Calculated properties

When tetragonal Ba2 H4 Pt1 [No. 139] is calculated with PET-OMAD-S (machine-learned potential), the energy of formation is -0.59 eV/atom.
We ran PET-MAD-S 1.6 (machine-learned potential) on BaAl2Po4 [I422] and found that its energy of formation is -0.80 eV/atom.